DFT results

| compound | space group | method | result |
|---|---|---|---|
| MoCo2Zn | P4/mmm, no. 123 | r2SCAN | stiffness coefficient c11 262 GPa; stiffness coefficient c12 89.2 GPa; stiffness coefficient c13 155 GPa; stiffness coefficient c33 204 GPa; stiffness coefficient c44 149 GPa; stiffness coefficient c66 97.2 GPa |
| TlVCl3 | P63/mmc, no. 194 | HSE06 | largest magnitude of the magnetisation integrated over one V-centred atomic sphere 2.42 μ_B |
| Fr2S2 | Immm, no. 71 | r2SCAN with spin–orbit coupling | spin splitting of the valence band 0.00 meV; valence-band spin-splitting coefficient α 0.00 eV Å; SOC-induced conduction-band spin splitting 0.00 meV; k-linear conduction-band spin-splitting coefficient 0.00 eV Å |
| Ge2P2S6 | P21/c, no. 14 | r2SCAN | ratio of bulk to shear moduli (K/G) 1.50; longitudinal acoustic velocity 3.64 km/s; speed of sound (transverse waves) 2.16 km/s; Debye sound velocity vD 2.39 km/s; θ_Debye 250 K; κ_min 0.55 W m⁻¹ K⁻¹ |
| 1:2 ordered perovskite Ba3CoNb2O9 | - | r2SCAN+U | mean Bader basin volume V_Bader of Ba 21.4 Å3; mean Bader basin volume V_Bader of Co 9.1 Å3; mean Bader basin volume V_Bader of Nb 8.9 Å3; mean Bader basin volume V_Bader of O 12.8 Å3 |
| melilite-type La2Be2GeO7 | - | r2SCAN shifted to the HSE06 gap | refractive index at 589 nm (E ⊥ c) 1.90; nc(589 nm) 1.86 |
| LaCrAsO | P4/nmm, no. 129 | HSE06 | calculated VBM–CBM gap 0.0 eV |
| MnAlSi | I4mm, no. 107 | r2SCAN | ratio of bulk to shear moduli (K/G) 1.23; longitudinal acoustic velocity 8.76 km/s; speed of sound (transverse waves) 5.48 km/s; Debye sound velocity vD 6.03 km/s; θ_Debye 787 K; κ_min 2.1 W m⁻¹ K⁻¹ |
| TiAt2 | P-3m1, no. 164 | r2SCAN+rVV10 | energy separation to the next valence band of the same spin 0.01 eV |
| Dy3Rh3Ga8 | Immm, no. 71 | r2SCAN | 5d-projected electron count per Dy site in the occupied bands 2.1; barycentre of the filled part of the Dy 5d band referenced to the Fermi energy -2.66 eV; 4d-projected electron count per Rh site in the occupied bands 8.3; barycentre of the filled part of the Rh 4d band referenced to the Fermi energy -2.61 eV; 4s-projected electron count per Ga site in the occupied bands 1.0; barycentre of the filled part of the Ga 4s band referenced to the Fermi energy -6.96 eV |
| U2AmO6 | P2, no. 3 | r2SCAN+U | calculated VBM–CBM gap 0.2 eV |
| Ti2ZnO | Cmcm | r2SCAN | B0 158 GPa |
| Ca2HfTaP4 | P2/m, no. 10 | r2SCAN | plasma energy 3.70 eV; Fermi-surface rms average of vF 6.19 ×10⁵ m/s; ρ0λ product 22.9 ×10⁻¹⁶ Ω m²; smallest principal plasma frequency 2.63 eV; Drude plasma energy (maximum over directions) 4.35 eV; product of bulk resistivity and mean free path (ρ0λ) along the optimal axis 16.9 ×10⁻¹⁶ Ω m² |
| Sc5RhZn4 | P4/mmm, no. 123 | r2SCAN | unscreened Drude ħω_p 4.69 eV; lowest bare plasma energy over all polarisations 4.26 eV; energy of the lowest-lying plasmon 13.15 eV; Q_LSP (−ε′/ε″) at 633 nm 0.04; absorptance averaged over the solar spectrum in the opaque limit 47 %; VLT (10 nm film) 33 % |
| RhPd2Zn3 | P4/mmm, no. 123 | r2SCAN | mean Bader charge on rhodium atoms -0.53 e; mean Bader charge on palladium atoms -0.45 e; mean Bader charge on zinc atoms 0.48 e |
| In2NpBr4Cl2 | C2/m | r2SCAN+U | mean Bader basin volume V_Bader of In 35.1 Å3; mean Bader basin volume V_Bader of Np 19.1 Å3; mean Bader basin volume V_Bader of Br 39.2 Å3; mean Bader basin volume V_Bader of Cl 33.5 Å3 |
| Y2CoRuGa | Imm2, no. 44 | r2SCAN | 4d-projected electron count per Y site in the occupied bands 2.0; barycentre of the filled part of the Y 4d band referenced to the Fermi energy -2.16 eV; 3d-projected electron count per Co site in the occupied bands 7.8; barycentre of the filled part of the Co 3d band referenced to the Fermi energy -2.13 eV; 4d-projected electron count per Ru site in the occupied bands 7.5; barycentre of the filled part of the Ru 4d band referenced to the Fermi energy -2.15 eV |
| C14H13AgN2O10 | P-1, no. 2 | r2SCAN+rVV10 | DOS effective mass md* of the conduction band 9.0 m_e; effective density of states in the conduction band at 300 K 6.8e+20 cm⁻³; splitting between the lowest and second-lowest conduction bands 0.05 eV; hole DOS effective mass 18 m_e; VB effective density of states at 300 K 2e+21 cm⁻³; energy separation between the two highest valence bands 0.00 eV |
| Rh3In2S2 | R-3m | r2SCAN | position of the reflectivity dip 400 nm; reflectance at the dip 37 % |
| Sc4CS | Imma, no. 74 | r2SCAN | ε′(633 nm) 1.2; ε2 at 633 nm 10 |
| K3CeU3Se8 | R-3m | r2SCAN+rVV10 | formation enthalpy -1.7 eV per atom |
| Sr2Pd3AuSi4 | P-4m2 | r2SCAN | ρλ along the worst axis 16.0 ×10⁻¹⁶ Ω m² |
| Cs2AuF4 | P4/mmm, no. 123 | r2SCAN shifted to the HSE06 gap | refractive index at 589 nm (E ⊥ c) 1.58; nc(589 nm) 1.53 |
| Cs3KAu6S5 | P31m, no. 157 | r2SCAN+rVV10 | energy above the convex hull 15 meV atom⁻¹; cohesive energy (E_coh) 3.49 eV per atom; mass density 6.44 g/cm3; formation energy per atom including spin-orbit coupling -0.704 eV per atom |